DFT results

We ran PBEsol ΔSCF on r2SCAN+rVV10 geometries on a surface Hf atom (bonded to 6 O, and to F of the adsorbate; 1.1 Å below the adsorbate-free surface's top heavy atom) beside intact adsorbed hexafluoroacetylacetone (enol) on bare monoclinic HfO2(-111) (coverage 0.76 per nm²) (remark: its lab check passed, but had no case like this; its calibration, in a metal, may not carry over; at best metastable, as a reacted form is lower; less sure for a transition metal in a compound) and found that its Hf 4f7/2 XPS peak position on a binding-energy scale zeroed at the adsorbate-free surface's vacuum level and calibrated with one measured line is 21.38 eV.
When a Hf atom (in Cl3Hf; bonded to 3 Cl, and to 3 O of the surface) of the adsorbed product of the step O-H* + HfCl4 → O-HfCl3* + HCl on α-quartz SiO2(10-10) with 7.6 vicinal silanols per nm² (coverage 0.76 × 10¹⁴ cm⁻²) is calculated with r2SCAN ΔSCF on r2SCAN+rVV10 geometries (remark: its lab check passed, but had no case like this; its calibration, in a metal, may not carry over; the product may have lower forms; less sure for a transition metal in a compound), the Hf 4f7/2 XPS peak position on a binding-energy scale zeroed at the adsorbate-free surface's vacuum level and calibrated with one measured line is 23.23 eV.